DFT results

antiperovskite Mg3AsN in Pm-3m, holes
functional: r2SCAN with spin–orbit coupling
highest power factor over relaxation time (with a coefficient of at least 100 microvolt per K, 300 K): 4.9 ×10¹⁰ W/(m K² s)
highest power factor over relaxation time (with a coefficient of at least 100 microvolt per K, 600 K): 20 ×10¹⁰ W/(m K² s)